Computed values

We ran DFT (r2SCAN) on O interstitial in low-density amorphous InGaZnO4 (5.24 g/cm³) (site with a peroxide configuration at q = 0, one O bonded to two In (2.18, 2.21 Å), the other to Ga (1.96 Å) and In (2.22 Å), EF at the CBM, referenced to ½O2) (remark: a learned potential made the glass; not checked against measurements, and a related check on crystals missed; a single hole may be bound too weakly; one site in one model; a lower form of another sort isn't counted) and found that its formation energy in charge state -1 is -0.50 eV.

When an interstitial N2 molecule in amorphous In-Ga-Zn oxide (In:Ga:Zn = 1:2:1) (at a site beside a void where it rests at charge 0 as an N2 molecule, with N bonded to no metal, and N bonded to no metal, Fermi level at the conduction band minimum, against N2 gas) is calculated with DFT (r2SCAN) (remark: a learned potential made the glass; not checked against measurements; without dispersion; one site in one model; includes a lasting rearrangement of the glass), the formation energy in charge state 0 is 1.10 eV.

When CHCHC adsorbed on Rh(111) precovered with 3.0 I per nm² (1.01 nm² cell) is calculated with optB88-vdW//rev-vdW-DF2 (remark: the same calculation in rev-vdW-DF2 missed its lab check on clean surfaces), the E_form using CH4 gas and H2 gas as references is 3.35 eV and the adsorption energy difference from the bare surface (positive if weaker) is 0.13 eV.

We ran DD-PBE0 on interstitial oxygen in amorphous indium gallium zinc oxide (In:Ga:Zn = 2:1:2) (at a site where it rests at charge 0 as a peroxide ion, with O bonded to Ga at 2.12 Å, In at 2.23 Å, and O bonded to Ga at 1.94 Å, Zn at 1.97 Å, Fermi level at the conduction band minimum, against ½O2) (remark: a learned potential made the glass; not checked against measurements, and a related check on crystals missed; a single hole may be bound too weakly; one site in one model) and found that its formation energy in charge state -1 is 0.44 eV.

When CH2OH adsorbed on Ru(0001) precovered with 1.3 (EtCp) per nm² (1.59 nm² cell) is calculated with RPBE//rev-vdW-DF2 (remark: the same calculation in rev-vdW-DF2 missed its lab check on clean surfaces), the ΔE_form with CH4, H2O and H2 gases as the energy reference is 1.91 eV.

When SiF3(ads) on Si-precovered Mo(321) with an Si areal density of 16.2 × 10^14 cm⁻² (slab area 1.11 × 10⁻¹⁴ cm² per cell) is calculated with optB88-vdW//rev-vdW-DF2 (remark: the same calculation in rev-vdW-DF2 missed its lab check on clean surfaces), the ΔE_form with HF, SiH4 and H2 gases as the energy reference is -4.40 eV and the adsorption energy difference from the bare surface (positive if weaker) is 1.04 eV.

We ran RPBE//rev-vdW-DF2 on N/Ti-terminated TiN(100) with adsorbed CH3CH2CH2CH (remark: the same calculation in rev-vdW-DF2 missed its lab check) and found that its E_form using CH4 gas and H2 gas as references is 4.88 eV.

We ran rev-vdW-DF2 on CH3N(C)CHCH(O)N(CH3)CH3 adsorbed on Co(0001) (remark: this method missed its lab check) and found that its reaction energy of formation from gaseous CH4, NH3, H2O and H2 is 6.31 eV.

When Mo((CH3)3CN)(N(CH3)2)2 adsorbed on Mo/N-terminated β-Mo2N(001) is calculated with RPBE//rev-vdW-DF2 (remark: the same calculation in rev-vdW-DF2 missed its lab check), the E_form using solid Mo and CH4, NH3 and H2 gases as references is 8.42 eV.

We ran RPBE//rev-vdW-DF2 on CCNH2 adsorbed on Ni/Si-terminated NiSi(111) (remark: the same calculation in rev-vdW-DF2 missed its lab check) and found that its ΔE_form with CH4, NH3 and H2 gases as the energy reference is 3.83 eV.

We ran HSE06 (relaxed in HSE06) on F interstitial in amorphous In-Zn-O (In:Zn = 1:2) (at a site where it rests at charge -1 as a fluoride ion, with F bonded to Zn at 2.08 Å, Zn at 2.26 Å, Zn at 2.29 Å, Zn at 2.31 Å, Fermi level at the conduction band minimum, against ½F2) (remark: a learned potential made the glass; not checked against measurements; one site in one model) and found that its formation energy in charge state -1 is -2.71 eV.

We ran HSE06+D3(BJ) on an O vacancy near the interface of a-HfO2 on ML MoS2 (5.2 Å deep in amorphous HfO2 from interface 1, site coordinated to 4 Hf, EF = 0 measured from the VBM of 1L MoS2, molecular O2 reference) (remark: one site in one model; a nearby site is lower; a lower state of another sort isn't counted; not converged with the cell's size; a lower structure may be missing; not checked against measurements) and found that its defect formation energy in charge state +2 is 0.48 eV.

When a peroxide defect formed by hole self-trapping (charge state +2) in amorphous In-Ga-Zn-O (In:Ga:Zn = 10:1:1) (on atoms within a few Å of an O site at the top of the valence band, originally bonded to Ga at 1.90 Å, Zn at 2.07 Å, In at 2.20 Å, In at 2.27 Å, Fermi level at the conduction band minimum, against the perfect film) is calculated with hybrid DFT (HSE06) (remark: a learned potential made the glass; not checked against measurements, and a related check on crystals missed; one site in one model), the formation energy in charge state +2 is 1.86 eV.

When the CH2C(N)CO adsorbate on Cu(111) is calculated with RPBE//rev-vdW-DF2 (remark: the same calculation in rev-vdW-DF2 missed its lab check), the reaction energy of formation from gaseous CH4, NH3, H2O and H2 is 7.46 eV.

We ran HISS on F interstitial in amorphous In-Ga-O (In:Ga = 1:2) (fluoride site at q = -1, F–In bond lengths 2.11 and 2.13 Å, Fermi level at the CBM, referenced to ½F2) (remark: a learned potential made the glass; not checked against measurements; one site in one model; includes a lasting rearrangement of the glass) and found that its formation energy in charge state -1 is -3.78 eV.

We ran hybrid DFT (HSE06) on a vacant Si site near the boundary between HfO2 and a Si(001) substrate (0.3 Å into the Si from interface 1, the upper (001) face of Si against HfO2, at a site bonded to 2 O + 2 Si, Fermi level at the VBM of Si, against Si) (remark: one site in one model; not converged with the cell's size; not checked against measurements) and found that its defect formation energy in charge state -3 is 6.57 eV.